With HSE06 on r2SCAN geometries, we obtain for Si<sub>3</sub>Ge:Tl (P-4m2, [Tl] = 7.5×10²⁰ cm⁻³, 6.25% of Ge sites) (neutral dopants arranged periodically in an ordered alloy, fixed undoped r2SCAN cell, without spin-orbit interaction) (remark: not checked against measurements) a shift of the valence band maximum on doping, referenced to the host atomic cores of 0.238 eV, a Bloch character retained by the valence band edge of 86 %, a Tl contribution to the valence band maximum of 7.0 %, a ΔE<sub>C</sub> on doping (host-core aligned) of 0.036 eV, an unfolded spectral weight of the conduction band minimum of 97 % and a Tl share of the CB edge of 3.6 %.

Calculations on BAs:Zn (F-43m, [Zn] = 1.1×10²¹ cm⁻³, 3.12% of the B sublattice) (non-SOC calculation, ordered array of neutral impurities, host at its undoped r2SCAN lattice constants) with TASK on r2SCAN geometries (remark: not checked against measurements) yield a shift of the valence band maximum on doping, referenced to the host atomic cores of 0.245 eV, a Bloch character retained by the valence band edge of 87 %, a Zn contribution to the valence band maximum of 5.0 %, a ΔE<sub>C</sub> on doping (host-core aligned) of 0.078 eV, an unfolded spectral weight of the conduction band minimum of 96 % and a Zn share of the CB edge of 1.3 %.

Calculations on bulk AlP (F-43m) in which 3.12% of the aluminum sites are occupied by cadmium (impurity density 7.6×10²⁰ cm⁻³) (non-SOC calculation, ordered array of neutral impurities, host at its undoped r2SCAN lattice constants) with r2SCAN meta-GGA (remark: not checked against measurements) yield a shift of the valence band maximum on doping, referenced to the host atomic cores of 0.164 eV, a Bloch character retained by the valence band edge of 76 %, a Cd contribution to the valence band maximum of 6.3 %, a ΔE<sub>C</sub> on doping (host-core aligned) of 0.061 eV, an unfolded spectral weight of the conduction band minimum of 98 % and a Cd share of the CB edge of 1.5 %.

With TASK on r2SCAN+rVV10 geometries, we obtain for HfS2 (P-3m1) with As on 1.04% of the S sites (3.1×10²⁰ cm⁻³) (bulk layered crystal, periodic array of neutral dopants, at the undoped r2SCAN+rVV10 lattice, no spin-orbit coupling) (remark: not checked against measurements) a shift of the valence band maximum on doping, referenced to the host atomic cores of 0.024 eV, a Bloch character retained by the valence band edge of 63 %, an As contribution to the valence band maximum of 9.1 %, a difference in valence band edge energy between spin channels (minority minus majority) of -0.162 eV, a ΔE<sub>C</sub> on doping (host-core aligned) of 0.007 eV and an unfolded spectral weight of the conduction band minimum of 100 %.

Calculations on GaAlAs2 (P-4m2) with Mg on 6.25% of the Ga sites (6.8×10²⁰ cm⁻³) (ordered alloy, periodic array of neutral dopants, at the undoped r2SCAN lattice, no spin-orbit coupling) with r2SCAN meta-GGA (remark: not checked against measurements) yield a shift of the valence band maximum on doping, referenced to the host atomic cores of 0.053 eV, a Bloch character retained by the valence band edge of 97 %, a Mg contribution to the valence band maximum of 0.5 %, a ΔE<sub>C</sub> on doping (host-core aligned) of 0.072 eV, an unfolded spectral weight of the conduction band minimum of 84 % and a Mg share of the CB edge of 0.1 %.

With r2SCAN meta-GGA, we obtain for Ge (Fd-3m) with Zn on 1.56% of the Ge sites (6.8×10²⁰ cm⁻³) (periodic array of neutral dopants, at the undoped r2SCAN lattice, no spin-orbit coupling, conduction band edge taken at L) (remark: not checked against measurements) a shift of the valence band maximum on doping, referenced to the host atomic cores of 0.197 eV, a Bloch character retained by the valence band edge of 90 %, a Zn contribution to the valence band maximum of 3.8 %, a ΔE<sub>C</sub> on doping (host-core aligned) of 0.087 eV, an unfolded spectral weight of the conduction band minimum of 95 % and a Zn share of the CB edge of 0.6 %.

Calculations on 2H-phase MoS<sub>2</sub> (P63/mmc) with 6.25% substitution of O for S (dopant density 2.3×10²¹ cm⁻³) (layered bulk crystal, periodic neutral dopants, pristine r2SCAN+rVV10 cell, no SOC) with LAK on r2SCAN+rVV10 geometries (remark: not checked against measurements) yield a shift of the valence band maximum on doping, referenced to the host atomic cores of 0.076 eV, a Bloch character retained by the valence band edge of 92 %, an O contribution to the valence band maximum of 5.3 %, a ΔE<sub>C</sub> on doping (host-core aligned) of 0.076 eV, an unfolded spectral weight of the conduction band minimum of 95 % and an O share of the CB edge of 1.4 %.

Calculations on bulk ZnTe (F-43m) in which 1.56% of the tellurium sites are occupied by chlorine (impurity density 2.8×10²⁰ cm⁻³) (periodic impurity array (q = 0), undoped r2SCAN+rVV10 latt. params., w/o SOC) with LAK on r2SCAN geometries (remark: not checked against measurements) yield a shift of the valence band maximum on doping, referenced to the host atomic cores of -0.031 eV, a Bloch character retained by the valence band edge of 97 % and a Cl contribution to the valence band maximum of 0.2 %.

Calculations on Ge_P-doped InAlP<sub>2</sub> (P-4m2) at 1.56% site fraction, 3.4×10²⁰ Ge/cm³ (neutral dopants arranged periodically in an ordered alloy, fixed undoped r2SCAN cell, without spin-orbit interaction) with LAK on r2SCAN geometries (remark: not checked against measurements) yield a shift of the valence band maximum on doping, referenced to the host atomic cores of 0.051 eV, a Bloch character retained by the valence band edge of 80 %, a Ge contribution to the valence band maximum of 7.0 %, a difference in valence band edge energy between spin channels (minority minus majority) of -0.077 eV, a ΔE<sub>C</sub> on doping (host-core aligned) of 0.009 eV and an unfolded spectral weight of the conduction band minimum of 99 %.

Calculations on In2O3 (Ia-3) with B on 3.12% of the In sites (9.5×10²⁰ cm⁻³) (periodic array of neutral dopants, site beside 6 O, at the undoped r2SCAN lattice, site symmetry 1, no spin-orbit coupling) with r2SCAN meta-GGA (remark: not checked against measurements; another form is close in energy, and other methods may prefer it) yield a shift of the valence band maximum on doping, referenced to the host atomic cores of 0.017 eV, a Bloch character retained by the valence band edge of 78 %, a B contribution to the valence band maximum of 0.0 %, a ΔE<sub>C</sub> on doping (host-core aligned) of 0.033 eV, an unfolded spectral weight of the conduction band minimum of 94 % and a B share of the CB edge of 0.3 %.

With HSE06 on r2SCAN geometries, we obtain for bulk AlAs (F-43m) in which 3.12% of the aluminum sites are occupied by carbon (impurity density 6.8×10²⁰ cm⁻³) (non-SOC calculation, ordered array of neutral impurities, host at its undoped r2SCAN lattice constants) (remark: not checked against measurements) a shift of the valence band maximum on doping, referenced to the host atomic cores of 0.022 eV, a Bloch character retained by the valence band edge of 98 %, a C contribution to the valence band maximum of 0.6 %, a difference in valence band edge energy between spin channels (minority minus majority) of 0.014 eV, a ΔE<sub>C</sub> on doping (host-core aligned) of -0.007 eV and an unfolded spectral weight of the conduction band minimum of 94 %.

With r2SCAN meta-GGA, we obtain for bulk AlP (F-43m) in which 3.12% of the phosphorus sites are occupied by sulfur (impurity density 7.6×10²⁰ cm⁻³) (non-SOC calculation, ordered array of neutral impurities, host at its undoped r2SCAN lattice constants) (remark: not checked against measurements) a shift of the valence band maximum on doping, referenced to the host atomic cores of -0.058 eV, a Bloch character retained by the valence band edge of 98 %, a S contribution to the valence band maximum of 0.8 %, a ΔE<sub>C</sub> on doping (host-core aligned) of -0.042 eV, an unfolded spectral weight of the conduction band minimum of 99 % and a S share of the CB edge of 2.3 %.

Calculations on rutile GeO2 (P42/mnm) with H on 2.08% of the O sites (1.5×10²¹ cm⁻³) (periodic array of neutral dopants, at the undoped r2SCAN lattice, no spin-orbit coupling) with r2SCAN meta-GGA (remark: not checked against measurements) yield a shift of the valence band maximum on doping, referenced to the host atomic cores of -0.069 eV, a Bloch character retained by the valence band edge of 95 %, a H contribution to the valence band maximum of 0.0 %, a ΔE<sub>C</sub> on doping (host-core aligned) of 0.219 eV, an unfolded spectral weight of the conduction band minimum of 94 % and a H share of the CB edge of 1.5 %.

With HSE06 on r2SCAN geometries, we obtain for Si<sub>3</sub>Ge:Te (P-4m2, [Te] = 3.8×10²⁰ cm⁻³, 3.12% of Ge sites) (neutral dopants arranged periodically in an ordered alloy, fixed undoped r2SCAN cell, without spin-orbit interaction) (remark: not checked against measurements) a shift of the valence band maximum on doping, referenced to the host atomic cores of -0.039 eV, a Bloch character retained by the valence band edge of 99 %, a Te contribution to the valence band maximum of 1.1 %, a ΔE<sub>C</sub> on doping (host-core aligned) of -0.321 eV, an unfolded spectral weight of the conduction band minimum of 68 % and a Te share of the CB edge of 11 %.

Calculations on bulk GaSb (F-43m) in which 3.12% of the antimony sites are occupied by tin (impurity density 5.5×10²⁰ cm⁻³) (periodic impurity array (q = 0), undoped r2SCAN+rVV10 latt. params., w/o SOC) with TASK on r2SCAN geometries (remark: not checked against measurements) yield a shift of the valence band maximum on doping, referenced to the host atomic cores of 0.105 eV, a Bloch character retained by the valence band edge of 97 %, a Sn contribution to the valence band maximum of 3.9 %, a ΔE<sub>C</sub> on doping (host-core aligned) of 0.079 eV, an unfolded spectral weight of the conduction band minimum of 99 % and a Sn share of the CB edge of 0.6 %.

Calculations on InGaZnO4 (R3m) with W on 6.25% of the Zn sites (7.7×10²⁰ cm⁻³) (crystal with Ga and Zn in separate layers, periodic array of neutral dopants, at the undoped r2SCAN lattice, site symmetry 3m, no spin-orbit coupling) with LAK on r2SCAN geometries (remark: not checked against measurements) yield a shift of the valence band maximum on doping, referenced to the host atomic cores of -0.082 eV, a Bloch character retained by the valence band edge of 77 %, a W contribution to the valence band maximum of 0.2 %, a difference in valence band edge energy between spin channels (minority minus majority) of 0.002 eV, a ΔE<sub>C</sub> on doping (host-core aligned) of -0.036 eV and an unfolded spectral weight of the conduction band minimum of 99 %.

Calculations on bulk GaSb (F-43m) in which 1.56% of the antimony sites are occupied by oxygen (impurity density 2.7×10²⁰ cm⁻³) (neutral dopant array, unrelaxed cell (undoped r2SCAN+rVV10 lattice), site symmetry 3m, SOC off) with TASK on r2SCAN geometries (remark: not checked against measurements; another form is close in energy, and other methods may prefer it) yield a shift of the valence band maximum on doping, referenced to the host atomic cores of -0.054 eV, a Bloch character retained by the valence band edge of 92 % and an O contribution to the valence band maximum of 0.4 %.

Calculations on bulk GaP (F-43m) in which 1.56% of the gallium sites are occupied by magnesium (impurity density 3.9×10²⁰ cm⁻³) (non-SOC calculation, ordered array of neutral impurities, host at its undoped r2SCAN lattice constants) with TASK on r2SCAN geometries (remark: not checked against measurements) yield a shift of the valence band maximum on doping, referenced to the host atomic cores of 0.046 eV, a Bloch character retained by the valence band edge of 96 %, a Mg contribution to the valence band maximum of 0.3 %, a ΔE<sub>C</sub> on doping (host-core aligned) of 0.029 eV, an unfolded spectral weight of the conduction band minimum of 99 % and a Mg share of the CB edge of 0.1 %.

Calculations on ZnO in the P63mc structure containing 5.9×10²⁰ lutetium impurities per cubic centimeter on 1.39% of the zinc lattice positions (non-SOC calculation, ordered array of neutral impurities, host at its undoped r2SCAN lattice constants) with TASK on r2SCAN geometries (remark: not checked against measurements) yield a shift of the valence band maximum on doping, referenced to the host atomic cores of -0.016 eV, a Bloch character retained by the valence band edge of 96 %, a Lu contribution to the valence band maximum of 0.0 %, a ΔE<sub>C</sub> on doping (host-core aligned) of -0.019 eV, an unfolded spectral weight of the conduction band minimum of 99 % and a Lu share of the CB edge of 0.9 %.

Calculations on cubic BN (F-43m) with a 1.56% Sn fraction on the B sublattice (1.3×10²¹ cm⁻³) (non-SOC calculation, ordered array of neutral impurities, host at its undoped r2SCAN lattice constants) with HSE06 on r2SCAN geometries (remark: not checked against measurements) yield a shift of the valence band maximum on doping, referenced to the host atomic cores of -0.023 eV, a Bloch character retained by the valence band edge of 97 %, a Sn contribution to the valence band maximum of 1.0 %, a ΔE<sub>C</sub> on doping (host-core aligned) of -0.167 eV, an unfolded spectral weight of the conduction band minimum of 98 % and a Sn share of the CB edge of 7.9 %.

Calculations on bulk GaP (F-43m) in which 3.12% of the phosphorus sites are occupied by selenium (impurity density 7.7×10²⁰ cm⁻³) (non-SOC calculation, ordered array of neutral impurities, host at its undoped r2SCAN lattice constants) with TASK on r2SCAN geometries (remark: not checked against measurements) yield a shift of the valence band maximum on doping, referenced to the host atomic cores of -0.059 eV, a Bloch character retained by the valence band edge of 99 %, a Se contribution to the valence band maximum of 1.8 %, a ΔE<sub>C</sub> on doping (host-core aligned) of -0.078 eV, an unfolded spectral weight of the conduction band minimum of 90 % and a Se share of the CB edge of 3.1 %.

With TASK on r2SCAN geometries, we obtain for bulk InP (F-43m) in which 3.12% of the indium sites are occupied by boron (impurity density 6.1×10²⁰ cm⁻³) (periodic impurity array (q = 0), undoped r2SCAN+rVV10 latt. params., w/o SOC) (remark: not checked against measurements) a shift of the valence band maximum on doping, referenced to the host atomic cores of 0.001 eV, a Bloch character retained by the valence band edge of 95 %, a B contribution to the valence band maximum of 0.3 %, a ΔE<sub>C</sub> on doping (host-core aligned) of -0.226 eV, an unfolded spectral weight of the conduction band minimum of 79 % and a B share of the CB edge of 3.9 %.

With r2SCAN meta-GGA, we obtain for bulk BP (F-43m) in which 1.56% of the phosphorus sites are occupied by oxygen (impurity density 6.7×10²⁰ cm⁻³) (periodic dopant array, charge state q = 0, cell fixed to the undoped r2SCAN lattice, local symmetry 3m, no SOC) (remark: not checked against measurements) a shift of the valence band maximum on doping, referenced to the host atomic cores of -0.057 eV, a Bloch character retained by the valence band edge of 88 %, an O contribution to the valence band maximum of 1.0 %, a difference in valence band edge energy between spin channels (minority minus majority) of 0.028 eV, a ΔE<sub>C</sub> on doping (host-core aligned) of -0.018 eV and an unfolded spectral weight of the conduction band minimum of 61 %.

With r2SCAN meta-GGA, we obtain for cubic BN (F-43m) with a 3.12% Sn fraction on the B sublattice (2.7×10²¹ cm⁻³) (non-SOC calculation, ordered array of neutral impurities, host at its undoped r2SCAN lattice constants) (remark: not checked against measurements) a shift of the valence band maximum on doping, referenced to the host atomic cores of -0.013 eV, a Bloch character retained by the valence band edge of 91 %, a Sn contribution to the valence band maximum of 2.6 %, a ΔE<sub>C</sub> on doping (host-core aligned) of -0.196 eV, an unfolded spectral weight of the conduction band minimum of 96 % and a Sn share of the CB edge of 12 %.